Computed values

clean, distorted cubic TaN(100) surface, surface Ta atom (bonded to 5 N, and to C of the adsorbate; 2.6 Å below the adsorbate-free surface's top heavy atom) beside reacted CF2 (split into C (on N and Ta) and 2 × F (on Ta)), at a coverage of 0.65/nm² | r²SCAN ΔSCF on r²SCAN+rVV10 geometries (remark: its lab check passed, but had no case like this; the thin slab distorts; the surface is metastable, as it has a lower form; the slab is probably too thin, so it may be 0.4 eV off; its calibration, in a metal, may not carry over; other products may be lower) | binding energy of the Ta 4f7/2 photoemission line (zero at the Fermi level, calibrated using one measured line) 23.42 eV
Ta(110) (clean surface), surface Ta atom (bonded to 10 Ta, and to C and Ru of the adsorbate; level with the adsorbate-free surface's top heavy atom; one of 3 alike) beside the adsorbed product of the step Ru(dmbd)(CO)3 → Ru(dmbd)(CO)2* + CO* (dmbd = 2,3-dimethylbutadiene), at a coverage of 0.81/nm² | r²SCAN ΔSCF on r²SCAN+rVV10 geometries (remark: its lab check passed, but had no case like this; the product may have lower forms) | binding energy of the Ta 4f7/2 photoemission line (zero at the Fermi level, calibrated using one measured line) 22.03 eV | binding energy offset of the tantalum 4f7/2 photoemission peak from the substrate's own peak 0.46 eV | Ta 4f7/2 core-level shift excluding final-state screening, relative to the same line of the substrate 0.41 eV | final-state (screening) contribution to the Ta 4f7/2 binding energy shift from the substrate line 0.05 eV